First-principles data

At the DFT (r2SCAN) level, an O atom (bonded to 1 In and 3 Zn; 2.98 Å from the defect) at an O vacancy holding two H (charge 0; as two H on metals; the missing O was bonded to 3 In; nearest metals In at 2.0 Å, In at 2.3 Å, In at 2.8 Å, Zn at 3.5 Å and Zn at 3.6 Å) in a-In-Zn-O (cation ratio In:Zn = 1:5) (remark: not checked against measurements; a learned potential made the glass; with the core hole its sign may differ) shows an initial-state ΔBE(O 1s) vs. the O mean in the defect-free film of 0.31 eV and a defect-induced initial-state shift in the O 1s binding energy of the same atom of 0.03 eV.
According to DFT (r2SCAN), an O atom (bonded to 1 In, 1 Ga and 1 Zn; 3.12 Å from the defect) at an O vacancy holding one H (charge +1; as H on metal; the missing O was bonded to 2 In and 2 Zn; nearest metals Zn at 2.0 Å, Zn at 2.0 Å, In at 2.1 Å, Zn at 3.2 Å and Ga at 3.3 Å) in amorphous InGaZnO4 quenched at 270 K/ps (remark: not checked against measurements; a learned potential made the glass; includes a lasting rearrangement of the glass; without the cell's charged background, about 0.2 eV higher per unit of positive charge; with the core hole its sign may differ) has an initial-state ΔBE(O 1s) vs. the O mean in the defect-free film of 0.06 eV and a defect-induced initial-state shift in the O 1s binding energy of the same atom of 0.15 eV.
At the DFT (r2SCAN) level, an O atom (of a hydroxyl; neighbours Zn at 1.95 Å (which has 4 O), Zn at 1.98 Å (4 O), In at 2.28 Å (4 O); H at 1.030 Å; 1.03 Å from the defect) at interstitial H (charge -1; as a hydroxyl; nearest metals Zn at 2.3 Å, Zn at 2.3 Å, Zn at 2.4 Å, Zn at 2.5 Å and Zn at 2.7 Å) in a-In-Zn-O (cation ratio In:Zn = 1:3) (remark: not checked against measurements; a learned potential made the glass; it may ionize in a larger cell; metals trap two of the electrons, and in HSE06 such forms are almost never as stable as charge +1; includes a lasting rearrangement of the glass; without the cell's charged background, about 0.2 eV higher per unit of positive charge; with the core hole its sign may differ) shows an initial-state ΔBE(O 1s) vs. the O mean in the defect-free film of 0.02 eV and a defect-induced initial-state shift in the O 1s binding energy of the same atom of -0.06 eV.
According to DFT (r2SCAN), an O atom (bonded to 1 In, 1 Ga and 2 Zn; 3.09 Å from the defect) at an O vacancy (charge +2; the missing O was bonded to 2 In and 2 Zn; nearest metals In at 2.4 Å, Zn at 2.5 Å, Zn at 2.5 Å, In at 2.7 Å and Zn at 3.0 Å) in amorphous In-Ga-Zn oxide (In:Ga:Zn = 5:1:3) (remark: not checked against measurements; a learned potential made the glass; without the cell's charged background, about 0.2 eV higher per unit of positive charge; with the core hole its sign may differ) has an initial-state ΔBE(O 1s) vs. the O mean in the defect-free film of 0.50 eV and a defect-induced initial-state shift in the O 1s binding energy of the same atom of 0.33 eV.
At the DFT (r2SCAN) level, an O atom (bonded to 3 Ga; 3.67 Å from the defect) at interstitial H (charge +1; as a hydroxyl; nearest metals Ga at 2.4 Å, Ga at 2.5 Å, Ga at 2.7 Å, Ga at 3.1 Å and Ga at 3.3 Å) in amorphous-phase Ga2O3 (remark: not checked against measurements; a learned potential made the glass; includes a lasting rearrangement of the glass; without the cell's charged background, about 0.2 eV higher per unit of positive charge; with the core hole its sign may differ) shows an initial-state ΔBE(O 1s) vs. the O mean in the defect-free film of -0.09 eV and a defect-induced initial-state shift in the O 1s binding energy of the same atom of -0.31 eV.
According to DFT (r2SCAN), an O atom (bonded to 3 In and 1 Ga; 2.75 Å from the defect) at an O vacancy (charge +2; the missing O was bonded to 2 In and 2 Ga; nearest metals Ga at 2.2 Å, In at 2.6 Å, In at 2.7 Å, Ga at 2.7 Å and Ga at 3.4 Å) in a-In-Ga-O (cation ratio In:Ga = 2:1) (remark: not checked against measurements; a learned potential made the glass; without the cell's charged background, about 0.2 eV higher per unit of positive charge; with the core hole its sign may differ) has an initial-state ΔBE(O 1s) vs. the O mean in the defect-free film of 0.35 eV and a defect-induced initial-state shift in the O 1s binding energy of the same atom of 0.29 eV.
At the DFT (r2SCAN) level, an O atom (bonded to 1 Ga and 3 Zn; 2.92 Å from the defect) at an O vacancy holding two H (charge 0; as two H on metals; the missing O was bonded to 2 Ga and 1 Zn; nearest metals Zn at 1.9 Å, Ga at 1.9 Å, Ga at 2.1 Å, Ga at 3.0 Å and Ga at 3.1 Å) in non-crystalline In–Ga–Zn oxide with [In]:[Ga]:[Zn] = 1:1:4 (remark: not checked against measurements; a learned potential made the glass; includes a lasting rearrangement of the glass; with the core hole its sign may differ) shows an initial-state ΔBE(O 1s) vs. the O mean in the defect-free film of -0.11 eV and a defect-induced initial-state shift in the O 1s binding energy of the same atom of -0.02 eV.
At the DFT (r2SCAN) level, an O atom (bonded to 4 In; 2.99 Å from the defect) (the lower in shift of 2 such) at interstitial H (charge -1; as H on metal; nearest metals In at 2.0 Å, In at 2.0 Å, In at 2.8 Å, In at 2.9 Å and In at 3.0 Å) in amorphous In-Ga-Zn oxide (In:Ga:Zn = 3:1:1) (remark: not checked against measurements; a learned potential made the glass; usually not the lowest form at this charge; includes a lasting rearrangement of the glass; without the cell's charged background, about 0.2 eV higher per unit of positive charge; with the core hole its sign may differ) shows an initial-state ΔBE(O 1s) vs. the O mean in the defect-free film of -0.32 eV and a defect-induced initial-state shift in the O 1s binding energy of the same atom of -0.06 eV.
At the DFT (r2SCAN) level, an O atom (bonded to 4 In; 3.08 Å from the defect) at interstitial H (charge -1; as H on metal; nearest metals Zn at 1.8 Å, In at 1.9 Å, Zn at 2.5 Å, In at 2.7 Å and Ga at 3.3 Å) in amorphous In-Ga-Zn oxide (In:Ga:Zn = 3:1:2) (remark: not checked against measurements; a learned potential made the glass; usually not the lowest form at this charge; includes a lasting rearrangement of the glass; without the cell's charged background, about 0.2 eV higher per unit of positive charge; with the core hole its sign may differ) shows an initial-state ΔBE(O 1s) vs. the O mean in the defect-free film of -0.23 eV and a defect-induced initial-state shift in the O 1s binding energy of the same atom of -0.01 eV.
At the DFT (r2SCAN) level, an O atom (bonded to 3 Ga and 1 Zn; 3.22 Å from the defect) at interstitial H (charge -1; as a hydroxyl; nearest metals Ga at 2.5 Å, Ga at 2.6 Å, Ga at 2.6 Å, Ga at 2.6 Å and In at 2.6 Å) in non-crystalline In–Ga–Zn oxide with [In]:[Ga]:[Zn] = 1:2:1 (remark: not checked against measurements; a learned potential made the glass; metals trap two of the electrons, and in HSE06 such forms are almost never as stable as charge +1; without the cell's charged background, about 0.2 eV higher per unit of positive charge; with the core hole its sign may differ) shows an initial-state ΔBE(O 1s) vs. the O mean in the defect-free film of -0.14 eV and a defect-induced initial-state shift in the O 1s binding energy of the same atom of -0.10 eV.
At the DFT (r2SCAN) level, an O atom (bonded to 3 In; 3.43 Å from the defect) at interstitial H (charge -1; as a hydroxyl; nearest metals In at 2.7 Å, In at 2.7 Å, In at 2.9 Å, In at 3.1 Å and Zn at 3.1 Å) in a-In-Zn-O (cation ratio In:Zn = 1:1) (remark: not checked against measurements; a learned potential made the glass; it may ionize in a larger cell; metals trap two of the electrons, and in HSE06 such forms are almost never as stable as charge +1; includes a lasting rearrangement of the glass; without the cell's charged background, about 0.2 eV higher per unit of positive charge; with the core hole its sign may differ) shows an initial-state ΔBE(O 1s) vs. the O mean in the defect-free film of -0.29 eV and a defect-induced initial-state shift in the O 1s binding energy of the same atom of -0.37 eV.
At the DFT (r2SCAN) level, an O atom (bonded to 4 In; 3.77 Å from the defect) at an O vacancy holding two H (charge +2; as one H on metal and a hydroxyl; the missing O was bonded to 1 In and 2 Ga; nearest metals In at 1.8 Å, Ga at 1.8 Å, Ga at 2.7 Å, Ga at 2.9 Å and Ga at 3.5 Å) in a-In-Ga-O (cation ratio In:Ga = 3:1) (remark: not checked against measurements; a learned potential made the glass; without the cell's charged background, about 0.2 eV higher per unit of positive charge; with the core hole its sign may differ) shows an initial-state ΔBE(O 1s) vs. the O mean in the defect-free film of 0.01 eV and a defect-induced initial-state shift in the O 1s binding energy of the same atom of -0.17 eV.
According to DFT (r2SCAN), an O atom (bonded to 1 Ga and 3 Zn; 3.13 Å from the defect) at interstitial H (charge +1; as a hydroxyl; nearest metals Ga at 2.4 Å, Ga at 2.5 Å, Ga at 2.5 Å, Zn at 2.6 Å and Zn at 2.7 Å) in amorphous Ga-Zn oxide (Ga:Zn = 1:1) (remark: not checked against measurements; a learned potential made the glass; without the cell's charged background, about 0.2 eV higher per unit of positive charge; with the core hole its sign may differ) has an initial-state ΔBE(O 1s) vs. the O mean in the defect-free film of 0.14 eV and a defect-induced initial-state shift in the O 1s binding energy of the same atom of 0.05 eV.
According to DFT (r2SCAN), an O atom (bonded to 2 In and 1 Ga; 3.68 Å from the defect) at interstitial H (charge +1; as a hydroxyl; nearest metals In at 2.5 Å, In at 2.7 Å, In at 2.7 Å, In at 2.9 Å and Ga at 2.9 Å) in non-crystalline In–Ga–Zn oxide with [In]:[Ga]:[Zn] = 3:2:1 (remark: not checked against measurements; a learned potential made the glass; without the cell's charged background, about 0.2 eV higher per unit of positive charge; with the core hole its sign may differ) has an initial-state ΔBE(O 1s) vs. the O mean in the defect-free film of 0.57 eV and a defect-induced initial-state shift in the O 1s binding energy of the same atom of 0.04 eV.
At the DFT (r2SCAN) level, an O atom (neighbours In at 2.10 Å (which has 5 O), In at 2.15 Å (5 O), In at 2.21 Å (5 O), In at 2.52 Å (6 O); 2.56 Å from the defect) at an O vacancy (charge 0; the missing O was bonded to 3 In; nearest metals In at 1.5 Å, In at 2.1 Å, In at 2.5 Å, Zn at 2.8 Å and Zn at 3.3 Å) in amorphous In-Ga-Zn oxide (In:Ga:Zn = 4:2:3) (remark: not checked against measurements; a learned potential made the glass; with the core hole its sign may differ) shows an initial-state ΔBE(O 1s) vs. the O mean in the defect-free film of -0.35 eV and a defect-induced initial-state shift in the O 1s binding energy of the same atom of 0.37 eV.
According to DFT (r2SCAN), an O atom (bonded to 4 In; 3.09 Å from the defect) at interstitial H (charge -1; as H on metal; nearest metals In at 1.9 Å, In at 2.0 Å, In at 2.8 Å, In at 2.8 Å and In at 3.3 Å) in amorphous In2O3 (remark: not checked against measurements; a learned potential made the glass; usually not the lowest form at this charge; without the cell's charged background, about 0.2 eV higher per unit of positive charge; with the core hole its sign may differ) has an initial-state ΔBE(O 1s) vs. the O mean in the defect-free film of 0.34 eV and a defect-induced initial-state shift in the O 1s binding energy of the same atom of 0.14 eV.
At the DFT (r2SCAN) level, an O atom (bonded to 1 In and 3 Zn; 3.74 Å from the defect) at interstitial H (charge -1; as H on metal; nearest metals Zn at 1.6 Å, In at 2.0 Å, Zn at 3.0 Å, Ga at 3.1 Å and Zn at 3.2 Å) in amorphous In-Ga-Zn oxide (In:Ga:Zn = 5:1:6) (remark: not checked against measurements; a learned potential made the glass; usually not the lowest form at this charge; without the cell's charged background, about 0.2 eV higher per unit of positive charge; with the core hole its sign may differ) shows an initial-state ΔBE(O 1s) vs. the O mean in the defect-free film of 0.12 eV and a defect-induced initial-state shift in the O 1s binding energy of the same atom of -0.17 eV.
At the DFT (r2SCAN) level, an O atom (bonded to 2 In and 2 Zn; 3.40 Å from the defect) at an O vacancy holding two H (charge +2; as one H on metal and a hydroxyl; the missing O was bonded to 2 In, 1 Ga and 1 Zn; nearest metals In at 2.1 Å, Zn at 2.2 Å, In at 2.2 Å, Ga at 2.4 Å and Ga at 3.7 Å) in non-crystalline In–Ga–Zn oxide with [In]:[Ga]:[Zn] = 10:1:1 (remark: not checked against measurements; a learned potential made the glass; without the cell's charged background, about 0.2 eV higher per unit of positive charge; with the core hole its sign may differ) shows an initial-state ΔBE(O 1s) vs. the O mean in the defect-free film of -0.31 eV and a defect-induced initial-state shift in the O 1s binding energy of the same atom of 0.17 eV.
According to DFT (r2SCAN), an O atom (bonded to 2 In and 1 Ga; 3.62 Å from the defect) at interstitial H (charge -1; as H on metal; nearest metals Zn at 1.8 Å, In at 1.8 Å, In at 2.8 Å, Ga at 2.9 Å and In at 3.0 Å) in non-crystalline In–Ga–Zn oxide with [In]:[Ga]:[Zn] = 4:1:1 (remark: not checked against measurements; a learned potential made the glass; usually not the lowest form at this charge; without the cell's charged background, about 0.2 eV higher per unit of positive charge; with the core hole its sign may differ) has an initial-state ΔBE(O 1s) vs. the O mean in the defect-free film of 0.03 eV and a defect-induced initial-state shift in the O 1s binding energy of the same atom of -0.04 eV.
At the DFT (r2SCAN) level, an O atom (bonded to 2 Ga and 1 Zn; 3.54 Å from the defect) at an O vacancy holding one H (charge +1; as H on metal; the missing O was bonded to 3 Ga; nearest metals Ga at 1.7 Å, Ga at 2.0 Å, Ga at 2.2 Å, Ga at 3.5 Å and Ga at 3.5 Å) in non-crystalline In–Ga–Zn oxide with [In]:[Ga]:[Zn] = 1:3:2 (remark: not checked against measurements; a learned potential made the glass; without the cell's charged background, about 0.2 eV higher per unit of positive charge; with the core hole its sign may differ) shows an initial-state ΔBE(O 1s) vs. the O mean in the defect-free film of -0.10 eV and a defect-induced initial-state shift in the O 1s binding energy of the same atom of 0.05 eV.
At the DFT (r2SCAN) level, an O atom (bonded to 4 In; 3.27 Å from the defect) at an O vacancy holding one H (charge -1; as H on metal; the missing O was bonded to 1 In, 1 Ga and 1 Zn; nearest metals Zn at 1.9 Å, In at 2.2 Å, Ga at 2.4 Å, Ga at 3.0 Å and Ga at 3.4 Å) in non-crystalline In–Ga–Zn oxide with [In]:[Ga]:[Zn] = 2:1:1 (remark: not checked against measurements; a learned potential made the glass; metals trap two of the electrons, and in HSE06 such forms are almost never as stable as charge +1; includes a lasting rearrangement of the glass; without the cell's charged background, about 0.2 eV higher per unit of positive charge; with the core hole its sign may differ) shows an initial-state ΔBE(O 1s) vs. the O mean in the defect-free film of 0.03 eV and a defect-induced initial-state shift in the O 1s binding energy of the same atom of 0.01 eV.
At the DFT (r2SCAN) level, an O atom (bonded to 1 In and 2 Ga; 3.52 Å from the defect) at interstitial H (charge +1; as a hydroxyl; nearest metals In at 2.6 Å, Ga at 2.8 Å, In at 2.8 Å, Ga at 3.0 Å and Ga at 3.0 Å) in a-In-Ga-O (cation ratio In:Ga = 1:1) (remark: not checked against measurements; a learned potential made the glass; without the cell's charged background, about 0.2 eV higher per unit of positive charge; with the core hole its sign may differ) shows an initial-state ΔBE(O 1s) vs. the O mean in the defect-free film of 0.26 eV and a defect-induced initial-state shift in the O 1s binding energy of the same atom of 0.44 eV.
According to DFT (r2SCAN), an O atom (bonded to 2 Ga and 1 Zn; 3.17 Å from the defect) at an O vacancy holding one H (charge +1; as H on metal; the missing O was bonded to 3 Ga; nearest metals Ga at 1.9 Å, Ga at 2.4 Å, Ga at 2.6 Å, Ga at 3.0 Å and Zn at 3.3 Å) in a-Ga-Zn-O (cation ratio Ga:Zn = 2:1) (remark: not checked against measurements; a learned potential made the glass; includes a lasting rearrangement of the glass; without the cell's charged background, about 0.2 eV higher per unit of positive charge; with the core hole its sign may differ) has an initial-state ΔBE(O 1s) vs. the O mean in the defect-free film of -0.07 eV and a defect-induced initial-state shift in the O 1s binding energy of the same atom of -0.38 eV.
According to DFT (r2SCAN), an O atom (bonded to 1 In and 2 Ga; 2.99 Å from the defect) at interstitial H (charge -1; as H on metal; nearest metals Ga at 1.6 Å, Ga at 2.9 Å, Ga at 3.1 Å, In at 3.2 Å and In at 3.2 Å) in amorphous In-Ga-Zn oxide (In:Ga:Zn = 1:4:1) (remark: not checked against measurements; a learned potential made the glass; usually not the lowest form at this charge; includes a lasting rearrangement of the glass; without the cell's charged background, about 0.2 eV higher per unit of positive charge; with the core hole its sign may differ) has an initial-state ΔBE(O 1s) vs. the O mean in the defect-free film of 0.31 eV and a defect-induced initial-state shift in the O 1s binding energy of the same atom of -0.15 eV.